First-principles data

DFT (PBEsol) predicts that Mg5S3SeTe (Imm2) (+6.75% shear strain between [100] and [010]) has a minimum optical phonon frequency ω_min at the Γ point (imaginary modes negative) of 43.64 cm^-1, a relative permittivity εr (electronic contribution, averaged over directions) of 4.673 and a direction-averaged n(0) of 2.162.
hybrid DFT (HSE06) gives Lu6Al2O (Fm-3m) a calculated bandgap energy of 0.00 eV.
DFT (r2SCAN) predicts that MgGa2Se4 (Fd-3m) has a formation energy per atom of -0.78 eV atom⁻¹.
DFT (r2SCAN) predicts that In2Ga2AsP2Sb (P2) (ε_biax = +2% in the (100) plane) has a minimum optical phonon frequency ω_min at the Γ point (imaginary modes negative) of 59.23 cm^-1.
DFT (r2SCAN) gives La4SiSeS2 (P2/m) a resistivity ρ at 300 K of 25.9 μΩ cm.
PET-OMat-S (machine-learned potential) predicts that Ti2ZrVGe2 (P-4m2) (ε_biax = -1% in the (001) plane) (remark: without LO-TO splitting) has a top zone-centre optical mode of 329 cm^-1.
hybrid DFT (HSE06) gives Lu2Si2S7 (C2/m) (remark: doubtful: it includes the strain energy of another functional's geometry) a formation energy per atom of -1.24 eV atom⁻¹.
r2SCAN+rVV10 gives InAl3P3Sb (Pmm2) (ε_biax = -1.5% in the (001) plane) a strain energy of 3.867 meV per atom and a direction-averaged in-plane stress σip (positive for tension) of -1.770 GPa.
hybrid DFT (HSE06) predicts that Rb2YbCl4 (I4/mmm) has a calculated direct gap Eg,dir of 2.560 eV.
optB88-vdW predicts that Sn2WS5Se (P3m1) has a volume of 22.2 A^3/atom.
DFT (PBEsol) predicts that OsTeSe (Pmn21) has a mh* (harmonic average over directions) of 0.725 m_0, a VRH shear modulus G of 86.78 GPa, a VRH Young's modulus of 217.5 GPa, a Voigt-Reuss-Hill Poisson ratio ν_VRH of 0.253 and a polycrystalline P-wave velocity of 4.952 km/s.
optB88-vdW predicts that Au2Al2SeS3 (C2) (on the lattice of Ag2Al2SeS3) has a calculated bandgap energy of 1.42 eV.
OFR2 gives BeAlGaTe3Se (P1) a volume of 26.7 A^3/atom.
PET-MAD-S 1.6 (machine-learned potential) gives HfTi2Zr6Ag3 (Cmmm) (remark: doubtful: it relaxed to a cell whose proportions differ from the given one's by over 8%) a transverse sound velocity vt of the polycrystalline aggregate of 1.890 km/s and a ΘD (elastic) of 230.6 K.
hybrid DFT (HSE06) predicts that In2AlGaP2Sb2 (Cm) (-2.4% biaxial strain in the (010) plane, other dimensions held) has a minimum optical phonon frequency ω_min at the Γ point (imaginary modes negative) of 41.79 cm^-1.
MACE-MPA-0+D3(BJ) (machine-learned potential) predicts that InGaSSe (P63mc) (+1.5% shear strain between [1-100] and [0001]) has a strain energy of 0.195 meV per atom and a τ_shear of 0.159 GPa.